Simulation summary

## lithium strontium oxide LiSrO [No. 129]
r2SCAN meta-GGA results
minimum plasma energy over polarizations: 1.29 eV
ratio of the two largest principal plasma energies (smaller/larger): 1
solar absorptivity of a planar surface: 59 %
T_vis (daylight, 10 nm thick film): 85 %
negative of the ratio of the real to the imaginary part of the permittivity at 633 nm: 0.00
R(633 nm): 13 %

## titanium selenide Ti3Se4 [No. 176]
r2SCAN+D4 results
minimum plasma energy over polarizations: 1.58 eV
ratio of the two largest principal plasma energies (smaller/larger): 0.96
solar absorptivity of a planar surface: 57 %
negative of the ratio of the real to the imaginary part of the permittivity at 633 nm: 0.00
R(633 nm): 38 %
reflectance difference between polarizations at 633 nm: 3 points